Cleavage fracture on a (111) plane decorated with Zn_Rh substitutional defects in Rh (Fm-3m, No. 225) (Zn areal density 4.0 nm⁻², i.e. 1 per 4 in-plane primitive cells, uncharged cell, interlayer spacing 2.19 Å at the cut) was studied in r²SCAN (remark: this method missed its lab check; r2SCAN probably overstates the clean faces' magnetism), where its change in relaxed cleavage energy per zinc atom (energy of segregation from the crystal to the cleaved surface, negative means embrittlement) equals -0.35 eV and its relative change in relaxed work of separation with respect to the pure crystal equals -5.0 %.